First-principles data

Compound & System & Theory & Remark & Quadrupole coupling eQVzz/h of ¹⁴N [MHz] \\
\hline
beta-silicon nitride & Fe atom occupying a Si lattice site, charge -2, spin 2, about Cs symmetry, nucleus: N with 2 Si at 1.66 Å and 1 Fe at 1.97 Å, 1.97 Å from the atom with the most spin & r²SCAN on HSE06 geometries & the sign means little, as η is near 1 & -1.41 \\